DFT results

r2SCAN meta-GGA run on hexagonal Zn2Ti3O8(0001) (P6_3mc) (remark: may be polar) finished: surface energy = 0.89 J m-2
r²SCAN+rVV10 run on Th3Au (Cmcm), (010) surface finished: surface energy = 1.25 J m-2
r2SCAN meta-GGA run on orthorhombic SrCa2Zn2(010) (Cmmm) finished: surface energy = 0.44 J m-2
r2SCAN meta-GGA run on rhombohedral LiMgAlMo3O12(2-1-16) (R-3) finished: surface energy = 0.47 J m-2
r2SCAN meta-GGA run on orthorhombic Ti3Mo3B4(102) (Amm2) finished: surface energy = 3.23 J m-2
r2SCAN meta-GGA run on TmMoO4Cl (C2/m), (31-1) surface finished: surface energy = 0.47 J m-2
r2SCAN meta-GGA run on Nb2SnC MAX phase(10-10) finished: surface energy = 1.65 J m-2
r2SCAN meta-GGA run on IrCu2Ga7 (P4/mnc), (112) surface finished: surface energy = 0.88 J m-2
r2SCAN meta-GGA run on ilmenite AgSbO3(0001) finished: surface energy = 0.29 J m-2
r2SCAN meta-GGA run on CuPt-ordered In0.5Ga0.5Sb(11-26) (R3m) finished: surface energy = 0.56 J m-2
r2SCAN meta-GGA run on tetragonal Mn2Pd3(107) (I4/mmm) finished: surface energy = 1.61 J m-2
r²SCAN+rVV10 run on Na5AsSe4Br2 (Amm2), (120) surface (remark: perhaps lowered by a distortion) finished: surface energy = 0.35 J m-2
r2SCAN meta-GGA run on rhombohedral Sc2BiTe(10-14) (R-3m) finished: surface energy = 0.43 J m-2
r2SCAN meta-GGA run on tetragonal ordered MgTe0.5Se0.5(101) (P-4m2) finished: surface energy = 0.52 J m-2
r2SCAN meta-GGA run on triclinic Sr2Sc2(B2O5)(BO3)2(102) (P-1) finished: surface energy = 0.66 J m-2
r2SCAN meta-GGA run on orthorhombic HgTl5Te2(120) (Pbam) finished: surface energy = 0.22 J m-2